DFT results

At the rev-vdW-DF2 level, NbBr* → Nb* + Br* on Si-terminated NbSi2(10-12) (remark: this method puts whole depositions too far uphill; the surface itself rearranges) shows a reaction energy with each species adsorbed separately of 0.74 eV.
According to rev-vdW-DF2, AlFI2(a) → AlFI(a) + I(a) on the Al-terminated (110) face of Al3Ta (remark: this method puts whole depositions too far uphill) has a reaction energy with each species adsorbed separately of 0.48 eV.
According to RPBE//rev-vdW-DF2, the reaction CH3CH(CH3)NCCH3* → CH3C(CH3)NCCH3* + H* on Al-terminated θ-CuAl2(001) (remark: not checked against measurements) has a reaction energy with each species adsorbed separately of 0.37 eV.
According to RPBE//rev-vdW-DF2, the decomposition of CH3NC(CH2)NCH3* to CH3NCNCH3* + CH2* on Si-terminated CoSi2(111) with an overlayer of 16.1 Si atoms nm⁻² (1.12 nm² cell) (remark: not checked against measurements) has a reaction energy with each species adsorbed separately of 0.81 eV.
At the r2SCAN+rVV10 level, the reaction BuSH → SBu* + H* (by S-H scission, opening one of the surface's Si-N bonds; BuSH = butanethiol) on a-Si3N4 (F: 4.3 nm⁻², NH: 4.3 nm⁻²) (1.16 nm² cell) (remark: not checked against measurements; its edge-sharing tetrahedra may be unusually reactive; one patch of a glass that a learned potential made; the slab has a lower form) shows a reaction energy before product desorption, relative to the separated reactants of -0.65 eV.
At the RPBE//rev-vdW-DF2 level, the elementary step cyclo[CH2CH2CHCHCH2CHCHCH]* + O* -> cyclo[CH2CHCHCH2CHCHCHCH]* + OH* on the Cu(111) surface (remark: not checked against measurements) shows a reaction energy with each species adsorbed separately of 0.32 eV.
At the optB88-vdW//rev-vdW-DF2 level, AlH2(CH3)* dissociation to AlH2* + CH3* on Al3Ti(110)-Al (remark: this method puts whole depositions too far uphill) shows a reaction energy with each species adsorbed separately of 0.54 eV.
According to r2SCAN+rVV10//rev-vdW-DF2, Al–N(CH3)2 bond cleavage in Al(N(CH3)2)(Cp)* to give Al(Cp)* and N(CH3)2* on the Al/Ni-terminated (110) surface of NiAl (remark: this method puts whole depositions too far uphill) has a reaction energy with each species adsorbed separately of 0.34 eV.
According to HSE06-D3(BJ)//r2SCAN+rVV10, the reaction OH* + MeSO3H → O3SMe* + H2O (surface group's replacement) on hydroxylated bixbyite Y2O3(111) with 3.1 bridging OH/nm² (1.94 nm² cell) (remark: not checked against measurements; the product isn't quite the equation's) has a ΔE_rxn from the separated reactants to the separated products of -1.76 eV, an E(adsorbed products) − E(separated reactants), before desorption of -2.80 eV and a product desorption energy of 1.04 eV.
According to r2SCAN+rVV10//rev-vdW-DF2, the conversion of Zn(C2H5)* + H* to Zn* + C2H6* over the tungsten (110) surface (remark: this method puts whole depositions too far uphill) has a reaction energy with each species adsorbed separately of 0.24 eV.
At the ωB97M-V//r2SCAN+rVV10 level, the reaction H(g) + H* → H2(g) (abstraction by a radical) at a surface Si atom on H-passivated Si(001)-(2×1) with −1.5% biaxial in-plane strain (2.29 nm² cell) (remark: not checked against measurements) shows a ΔE_rxn from the separated reactants to the separated products of -0.98 eV, an E(adsorbed products) − E(separated reactants), before desorption of -1.01 eV and a product desorption energy of 0.03 eV.
At the r2SCAN+rVV10 level, the reaction HfCp2Cl2 → Hf(C5H5)Cl2* + C5H5* (with further changes of bonds; HfCp2Cl2 = dichlorobis(cyclopentadienyl)hafnium) on clean C54-TiSi2(001) (1.57 nm² cell) (remark: not checked against measurements; other bonds change too; the slab has a lower form) shows a reaction energy before product desorption, relative to the separated reactants of -3.03 eV.
At the rev-vdW-DF2 level, the surface reaction Al(CH3CH(CH2)CH3)3Cl(ads) → Al(CH3CH(CH2)CH3)2Cl(ads) + CH3CH(CH2)CH3(ads) on IrAl(110) with mixed Al/Ir termination (remark: this method puts whole depositions too far uphill; a bond is so stretched that an adsorbate may be little more than its pieces; an adsorbate has partly split) shows a reaction energy with each species adsorbed separately of -1.35 eV.
According to RPBE//rev-vdW-DF2, the decomposition of adsorbed CCCCC to adsorbed CCCC and adsorbed atomic carbon over the Ni-terminated (100) surface of δ-Ni2Si (lattice constants b < a < c) (remark: not checked against measurements) has a reaction energy with each species adsorbed separately of 0.66 eV.
According to PBE0-D3(BJ) on r2SCAN+rVV10 geometries, the reaction Si-CH3 + H2 → Si-H + CH4 of one molecule with one Si-CH3 bond in organosilicate glass (SiCOH) with one methyl group to each Si (modelled as Si22C22O33H66) (at one 1.85 Å bond picked for a low product, with the attacked Si bonded to 3 O and 1 C, and the leaving C to 3 H and 1 Si at angles of 110°, 110° and 113° to the bond) (remark: the same calculation in r2SCAN+rVV10 missed its lab check on reaction energies; the glass is a bond-switching model) has an E(reacted glass) + E(gas-phase by-product) − E(pristine glass) − E(gas-phase reactant) of -0.16 eV.
According to r2SCAN+rVV10//rev-vdW-DF2, the elementary step CCHOH* + O* → CCHO* + OH* on Ru(0001) (remark: not checked against measurements) has a reaction energy with each species adsorbed separately of 0.57 eV.
According to rev-vdW-DF2, CCCC(ads) → CCC(ads) + C(ads) on mixed-terminated (Al/Sc) Al3Sc(111) (remark: not checked against measurements; an adsorbed atom has sunk below the surface) has a reaction energy with each species adsorbed separately of -0.62 eV.
According to PBE0-D3(BJ) on r2SCAN+rVV10 geometries, the reaction Si-N + HF → Si-F + H-N of one molecule with one Si-N bond in amorphous SiOCN containing 11 atomic percent hydrogen (modeled as Si40O40N18C10H14) (at one 1.72 Å bond picked as typical, with the attacked Si bonded to 2 O and 2 N, and the leaving N to 3 Si at angles of 118° and 118° to the bond) (remark: the same calculation in r2SCAN+rVV10 missed its lab check on reaction energies; the glass is a bond-switching model; the attacked bond doesn't fully break) has an energy of the product minus that of the free molecule plus the empty glass of 0.90 eV.
At the RPBE//rev-vdW-DF2 level, *SiH4 → *SiH3 + *H on the Ni/Si-terminated NiSi(111) facet (remark: not checked against measurements) shows a reaction energy with each species adsorbed separately of -1.19 eV.
At the RPBE//rev-vdW-DF2 level, dissociation of adsorbed CH3O into adsorbed CH3 and an adsorbed O atom on Si-terminated MnP-type RhSi(011) (axes b < a < c) (remark: not checked against measurements) shows a reaction energy with each species adsorbed separately of 0.18 eV.
At the optB88-vdW//rev-vdW-DF2 level, *SiH2CH3 → *SiHCH3 + *H on the Co/Si-terminated CoSi(100) facet (remark: not checked against measurements) shows a reaction energy with each species adsorbed separately of 0.00 eV.
At the r2SCAN+rVV10//rev-vdW-DF2 level, the reaction Hf(N(CH3)2)* → Hf* + N(CH3)2* on Hf/N-terminated HfN(100) (remark: this method puts whole depositions too far uphill; the program warned about an electronic state) shows a reaction energy with each species adsorbed separately of 0.87 eV.
At the r2SCAN+rVV10//rev-vdW-DF2 level, *CCH2CHC → *CCHCHC + *H over Rh(211) (remark: not checked against measurements; the slab's lower magnetic state isn't used) shows a reaction energy with each species adsorbed separately of -0.41 eV.
At the rev-vdW-DF2//r2SCAN+rVV10 level, the reaction Ge2H5* → GeH2* + GeH3* (decomposition of an adsorbed fragment; the group's GeH3 moves to a surface Ge atom that is three or more bonds from its site, and its Ge atom bonds to a surface Ge atom that is bonded to its site) at the two atoms of one dimer (Ge-Ge2H5 and Ge-H) on Si(001) 2×1 surface with the first layer replaced by Ge, without co-adsorbates (2.36 nm² cell) (remark: not checked against measurements) shows an energy of reaction to the product, lowest-energy site found of -0.35 eV.